DFT results

| Crystal | Symmetry | Functional | Volume [Å³ per atom] |
|---|---|---|---|
| tetragonal MnFeSe₂ | I-42d | DFT (r2SCAN) | 24 |
| cubic TiVF₆ | Fm-3m | hybrid DFT (HSE06) | 15 |
| LiLu5Ti2O12 | P-1 | r²SCANh | 11 |
| triclinic Tl₄TeO₃ | P-1 | r²SCAN+rVV10 | 22 |